Computed values

Q: What does HSE06 on r2SCAN geometries give for an H atom (neighbours In at 1.81 Å (which has 5 O), In at 1.82 Å (5 O); nearest O at 2.50 and 2.59 Å) at interstitial H (charge -1; as H on metal; nearest metals In at 1.8 Å, In at 1.8 Å, In at 3.2 Å, In at 3.5 Å and In at 3.6 Å) in a-In-Zn-O (cation ratio In:Zn = 2:1) (remark: such values missed their lab check, which had only other elements; a learned potential made the glass; usually not the lowest form at this charge; includes a lasting rearrangement of the glass)?
A: The nuclear quadrupole coupling constant C_Q of ²H is 0.082 MHz and the quadrupolar asymmetry parameter η_Q is 0.18.

Q: What does r2SCAN+rVV10 give for single Sc atom on freestanding 1T-HfS₂ monolayer with one S vacancy in the top S layer (remark: this method missed its lab check; may not be converged)?
A: The energy at the top of the pass-through barrier, relative to the atom far from the sheet is -1.66 eV, the transition-state energy of through-layer migration, bulk scandium as reference is 2.54 eV and the energy relative to an adatom on the pristine sheet at the transition state for passing through is 2.60 eV.